Computed values

a-In–Ga–Zn–O with cation ratio In:Ga:Zn = 2:1:1, Zn atom (bonded to 4 O; to 5 O without the defect; 2.39 Å from the defect) at an O vacancy (charge +2; the missing O was bonded to 2 In and 2 Zn; nearest metals Zn at 2.2 Å, Zn at 2.4 Å, In at 2.5 Å, In at 2.7 Å and Ga at 2.9 Å) / r2SCAN (remark: such values missed their lab check; a learned potential made the glass; includes a lasting rearrangement of the glass) / C_Q (e²qQ/h) of ⁶⁷Zn: 41.8 MHz / η (EFG): 0.80
amorphous InZnO_x (In/Zn = 1/3), Zn atom (bonded to 5 O; to 4 O without the defect; 3.38 Å from the defect) at an O vacancy (charge +2; the missing O was bonded to 1 In and 3 Zn; nearest metals Zn at 2.0 Å, Zn at 2.3 Å, In at 2.6 Å, Zn at 2.7 Å and Zn at 3.3 Å) / r2SCAN (remark: such values missed their lab check; a learned potential made the glass) / C_Q (e²qQ/h) of ⁶⁷Zn: 18.8 MHz / η (EFG): 0.24
InGaZnO4 (amorphous, low density, 4.75 g/cm³), Zn atom (bonded to 4 O; 3.43 Å from the defect) at interstitial H (charge -1; as H on metal; nearest metals In at 1.8 Å, Ga at 2.7 Å, Zn at 2.8 Å, Ga at 3.1 Å and In at 3.3 Å) / LAK on r2SCAN geometries (remark: such values missed their lab check; a learned potential made the glass; usually not the lowest form at this charge) / C_Q (e²qQ/h) of ⁶⁷Zn: -9.7 MHz
amorphous Ga-Zn oxide (Ga:Zn = 1:5), Zn atom (bonded to 4 O; 2.99 Å from the defect) at interstitial H (charge +1; as a hydroxyl; nearest metals Zn at 2.6 Å, Zn at 2.7 Å, Zn at 2.8 Å, Zn at 3.0 Å and Zn at 3.0 Å) / r2SCAN (remark: such values missed their lab check; a learned potential made the glass; includes a lasting rearrangement of the glass) / C_Q (e²qQ/h) of ⁶⁷Zn: -19.8 MHz / η (EFG): 0.73
a-In–Ga–Zn–O with cation ratio In:Ga:Zn = 4:2:3, Zn atom (bonded to 5 O; to 4 O without the defect; 2.02 Å from the defect) at an O vacancy (charge +2; the missing O was bonded to 2 In and 1 Zn; nearest metals Zn at 2.0 Å, In at 2.4 Å, In at 2.6 Å, In at 3.1 Å and Zn at 3.1 Å) / r2SCAN (remark: such values missed their lab check; a learned potential made the glass) / C_Q (e²qQ/h) of ⁶⁷Zn: 23.5 MHz / η (EFG): 0.36
a-In–Ga–Zn–O with cation ratio In:Ga:Zn = 2:2:1, Zn atom (bonded to 3 O at 1.88 to 1.98 Å), defect-free, quenched sample 3 / r2SCAN (remark: such values missed their lab check; a learned potential made the glass) / C_Q (e²qQ/h) of ⁶⁷Zn: 46.7 MHz / η (EFG): 0.53
a-In–Ga–Zn–O with cation ratio In:Ga:Zn = 1:1:2, Zn atom (bonded to 4 O; 2.44 Å from the defect) at interstitial H (charge -1; as a hydroxyl; nearest metals Zn at 2.4 Å, Zn at 2.4 Å, Zn at 2.5 Å, Ga at 2.8 Å and In at 3.0 Å) / r2SCAN (remark: such values missed their lab check; a learned potential made the glass; it may ionize in a larger cell; metals trap two of the electrons, and in HSE06 such forms are almost never as stable as charge +1) / C_Q (e²qQ/h) of ⁶⁷Zn: 29.6 MHz / η (EFG): 0.50
a-In–Ga–Zn–O with cation ratio In:Ga:Zn = 1:3:6, Zn atom (bonded to 4 O at 1.91 to 2.02 Å) (the higher in coupling of 2 such), defect-free, quenched sample 1 / HSE06 on r2SCAN geometries (remark: such values missed their lab check; a learned potential made the glass; the sign means little, as η is near 1) / C_Q (e²qQ/h) of ⁶⁷Zn: 17.1 MHz
a-In–Ga–Zn–O with cation ratio In:Ga:Zn = 1:2:1, Zn atom (bonded to 4 O; 3.98 Å from the defect) at an O vacancy (charge +2; the missing O was bonded to 3 Ga; nearest metals Ga at 2.5 Å, Ga at 2.6 Å, Ga at 2.8 Å, Zn at 3.5 Å and Ga at 3.6 Å) / r2SCAN (remark: such values missed their lab check; a learned potential made the glass; includes a lasting rearrangement of the glass) / C_Q (e²qQ/h) of ⁶⁷Zn: -17.4 MHz / η (EFG): 0.78
a-In–Ga–Zn–O with cation ratio In:Ga:Zn = 1:1:4, Zn atom (bonded to 4 O; 3.84 Å from the defect) at an O vacancy (charge 0; the missing O was bonded to 1 In, 1 Ga and 1 Zn; nearest metals In at 1.9 Å, Zn at 2.0 Å, Ga at 2.0 Å, Zn at 3.2 Å and Zn at 3.3 Å) / r2SCAN (remark: such values missed their lab check; a learned potential made the glass; it may ionize in a larger cell) / C_Q (e²qQ/h) of ⁶⁷Zn: -29.2 MHz / η (EFG): 0.49
amorphous InZnO_x (In/Zn = 1/1), Zn atom (bonded to 5 O at 1.94 to 2.35 Å), defect-free, quenched sample 3 / HSE06 on r2SCAN geometries (remark: such values missed their lab check; a learned potential made the glass) / C_Q (e²qQ/h) of ⁶⁷Zn: -21.4 MHz
amorphous In-Zn oxide (In:Zn = 1:5), Zn atom (bonded to 4 O; to 5 O without the defect; 2.41 Å from the defect) at an O vacancy (charge +2; the missing O was bonded to 4 Zn; nearest metals Zn at 2.0 Å, Zn at 2.4 Å, Zn at 2.4 Å, Zn at 2.5 Å and Zn at 3.2 Å) / HSE06 on r2SCAN geometries (remark: such values missed their lab check; a learned potential made the glass; includes a lasting rearrangement of the glass) / C_Q (e²qQ/h) of ⁶⁷Zn: 23.0 MHz
a-In–Ga–Zn–O with cation ratio In:Ga:Zn = 2:1:2, Zn atom (bonded to 4 O; 3.12 Å from the defect) at interstitial H (charge -1; as a hydroxyl; nearest metals Ga at 2.5 Å, Ga at 2.6 Å, Zn at 2.7 Å, Zn at 2.7 Å and Zn at 3.0 Å) / r2SCAN (remark: such values missed their lab check; a learned potential made the glass; it may ionize in a larger cell; metals trap two of the electrons, and in HSE06 such forms are almost never as stable as charge +1; includes a lasting rearrangement of the glass) / C_Q (e²qQ/h) of ⁶⁷Zn: 23.2 MHz / η (EFG): 0.32
amorphous Ga-Zn oxide (Ga:Zn = 1:2), Zn atom (bonded to 4 O; 3.83 Å from the defect) at an O vacancy holding one H (charge +1; as H on metal; the missing O was bonded to 4 Zn; nearest metals Zn at 1.8 Å, Zn at 2.0 Å, Zn at 2.5 Å, Zn at 3.0 Å and Ga at 3.0 Å) / r2SCAN (remark: such values missed their lab check; a learned potential made the glass) / C_Q (e²qQ/h) of ⁶⁷Zn: -6.1 MHz / η (EFG): 0.34
a-In–Ga–Zn–O with cation ratio In:Ga:Zn = 5:1:6, Zn atom (bonded to 4 O at 1.93 to 2.13 Å), defect-free, quenched sample 4 / LAK on r2SCAN geometries (remark: such values missed their lab check; a learned potential made the glass) / C_Q (e²qQ/h) of ⁶⁷Zn: 27.3 MHz
a-In–Ga–Zn–O with cation ratio In:Ga:Zn = 3:1:2, Zn atom (bonded to 4 O at 1.91 to 2.02 Å), defect-free, quenched sample 5 / r2SCAN (remark: such values missed their lab check; a learned potential made the glass) / C_Q (e²qQ/h) of ⁶⁷Zn: 28.9 MHz / η (EFG): 0.21